With r2SCAN+rVV10, we obtain for a Br atom (in Br3Ti; bonded to Ti) of reacted TiBr4 (split into Br3Ti (on Ir and O) and Br (on Ir)) on Ir(111)-(2×2) with 0.25 ML of O in fcc sites (adsorbed at a surface density of 0.98 × 10¹⁴ per cm²) (remark: other products may be lower) a length of the Br–Ti bond of 2.38 angstrom and a Δz above the uppermost heavy atom of the adsorbate-free surface of 3.7 angstrom.